DFT results

[r²SCAN] TaWB [P4/mbm, #127]: width of the energy window where the principal components of Re ε differ in sign = 0.00 eV, C*ab = 1, L* = 75, CIELAB a* = 1, colour coordinate b* = -1, minimum ħω_p over polarizations = 4.06 eV
[r2SCAN+rVV10] Sc4Sb3Te [Cmmm, #65]: width of the energy window where the principal components of Re ε differ in sign = 0.00 eV, C*ab = 2, L* = 70.2, CIELAB a* = -2, colour coordinate b* = 1, minimum ħω_p over polarizations = 3.46 eV
[r²SCAN] Ni4Ge3Si [P2_1/m, #11]: width of the energy window where the principal components of Re ε differ in sign = 0.00 eV, C*ab = 6, L* = 79, CIELAB a* = -1, colour coordinate b* = 6, minimum ħω_p over polarizations = 4.53 eV
[r²SCAN] CuAl2-type Ta2Ni [I4/mcm, #140]: width of the energy window where the principal components of Re ε differ in sign = 0.00 eV, C*ab = 7, L* = 80.5, CIELAB a* = -1, colour coordinate b* = 7, minimum ħω_p over polarizations = 3.73 eV